Calculated properties

splitting of Mo(C2H5)I3* into co-products MoI3* and C2H5* on the (110) face of molybdenum by optB88-vdW//rev-vdW-DF2 (remark: this method puts whole depositions too far uphill; a bond is so stretched that an adsorbate may be little more than its pieces) => ΔE_rxn (species adsorbed separately) -0.37 eV
amorphous InGaZnO4 of low density (5.53 g/cm³), O atom (bonded to 1 Ga and 2 Zn; 2.93 Å from the defect) at an O vacancy holding one H (charge +1; as H on metal; the missing O was bonded to 2 In and 1 Ga; nearest metals Ga at 2.0 Å, In at 2.1 Å, In at 2.7 Å, Ga at 3.0 Å and Zn at 3.3 Å) by LAK on r2SCAN geometries (remark: such values missed their lab check; a learned potential made the glass) => NQCC C_Q for ¹⁷O 4.85 MHz
gas-phase dissociation RuH2(CO)4⁺ (rearranged) → RuH2(CO)3 + CO⁺ by ωB97M-V//ωB97X-D3(BJ) (remark: not checked against measurements) => reaction energy for dissociation at 0 K 7.72 eV
titanium(IV) oxide (TiO2) (P4_2/mnm), slip on (110) with slip vector [001], cut between adjacent atomic planes with a spacing of 0.71 Å by DFT (r2SCAN) (remark: not checked against measurements) => unstable stacking fault energy γ_usf with in-plane relaxation also allowed 1223 mJ/m², normalized displacement at the GSFE curve maximum, with sideways relaxation also allowed 0.5